Simulation summary

Calculations on an isolated B⁰–Ge⁰ atom pair (lowest-lying state found, measured from the free-atom dissociation limit) with scalar-relativistic ωB97M-V (remark: not checked against measurements) yield an E_int at R = 0.8 Å of 70.74 eV, an E_int at R = 0.9 Å of 45.18 eV, an E_int at R = 1 Å of 29.15 eV, an E_int at R = 1.1 Å of 18.61 eV, an E_int at R = 1.2 Å of 11.34 eV and an E_int at R = 1.3 Å of 6.187 eV.
With scalar-relativistic MP2, we obtain for an isolated Fe⁰–Ga⁰ atom pair (lowest-lying state found, measured from the free-atom dissociation limit) (remark: not checked against measurements) an E_int at R = 0.25 Å of 8521.0 eV, an E_int at R = 0.3 Å of 5530.0 eV, an E_int at R = 0.35 Å of 3800.1 eV, an E_int at R = 0.7 Å of 402.1 eV, an E_int at R = 0.8 Å of 246.9 eV and an E_int at R = 0.9 Å of 150.4 eV.
Calculations on an isolated pair of neutral Ne and Zn atoms (lowest electronic state found, relative to the separate atoms) with scalar-relativistic Hartree-Fock (remark: not checked against measurements) yield an E_int at R = 1 Å of 49.04 eV, an E_int at R = 1.1 Å of 30.01 eV, an E_int at R = 1.2 Å of 18.66 eV, an E_int at R = 1.3 Å of 11.88 eV, an E_int at R = 1.4 Å of 7.796 eV and an E_int at R = 1.5 Å of 5.289 eV.
With scalar-relativistic MP2, we obtain for an isolated O⁰–Ar⁰ atom pair (lowest-lying state found, measured from the free-atom dissociation limit) (remark: not checked against measurements) an E_int at R = 0.1 Å of 10678.7 eV, an E_int at R = 0.125 Å of 7503.1 eV, an E_int at R = 0.15 Å of 5545.4 eV, an E_int at R = 0.2 Å of 3295.0 eV, an E_int at R = 0.25 Å of 2081.8 eV and an E_int at R = 0.3 Å of 1379.9 eV.
With scalar-relativistic LDA, we obtain for an isolated Cl⁰–Pd⁰ atom pair (lowest-lying state found, measured from the free-atom dissociation limit) (remark: not checked against measurements) an E_int at R = 2 Å of -3.362 eV.
With scalar-relativistic ωB97M-V, we obtain for an isolated Xe⁰–Tl⁰ atom pair (lowest-lying state found, measured from the free-atom dissociation limit) (remark: not checked against measurements) an E_int at R = 0.9 Å of 600.8 eV, an E_int at R = 1 Å of 383.5 eV and an E_int at R = 1.1 Å of 248.0 eV.
With scalar-relativistic CCSD(T), we obtain for an isolated Sc⁰–Ba⁰ atom pair (lowest-lying state found, measured from the free-atom dissociation limit) (remark: not checked against measurements; less sure, as one determinant describes the pair poorly) an E_int at R = 2 Å of 5.295 eV, an E_int at R = 2.2 Å of 2.712 eV and an E_int at R = 2.4 Å of 1.348 eV.
With scalar-relativistic ωB97M-V, we obtain for an isolated Zn⁰–Hf⁰ atom pair (lowest-lying state found, measured from the free-atom dissociation limit) (remark: not checked against measurements) an E_int at R = 0.8 Å of 425.1 eV and an E_int at R = 0.9 Å of 253.8 eV.